| Formula | Symmetry | System | Method | Remark | Result |
|---|---|---|---|---|---|
| C2SiSn(11-20) | R3m, No. 160 | film thickness 10.0 Å | LDA | - | EA 4.90 eV |
| IrRu | P4/mmm, No. 123 | neutral Ru vacancy, supercell of 32 atoms, under ruthenium-rich conditions | PBE | - | defect formation enthalpy ΔHf 2.13 eV |
| C54 titanium disilicide(010) | - | film thickness 10.2 Å | PBE | - | electronic density of states near the Fermi level (within about 0.2 eV) 0.555 states/eV per atom |
| GeSi | R3m, No. 160 | substitutional Mn impurity at the Si site (next to 1 Ge and 3 Si), biaxially strained by +2.4% in the (0001) plane ({111} in cubic notation), 25% replaced by manganese | r2SCAN | - | total spin magnetic moment of the cell 3 μ_B; maximum local spin moment 3.562 μ_B |
| InSn | Cmme, No. 67 | - | PBE | - | electronic density of states near the Fermi level (within about 0.2 eV) 0.470 states/eV per atom; average electron speed at the Fermi level 10.11 10⁵ m/s |
| MnNbC2 | P63/mmc | (10-10) surface, 4.9 Å film | r2SCAN | doubtful | theoretical Eg 0.00 eV |
| Sn5Ge11 | Pm | - | r2SCAN | - | formation enthalpy 0.08 eV per atom |
| GeO4Si | C2221, No. 20 | substitutional N impurity at the O site (site 2 of 2), substitution level 1/16 | PBE | doubtful | maximum local spin moment 0.564 μ_B |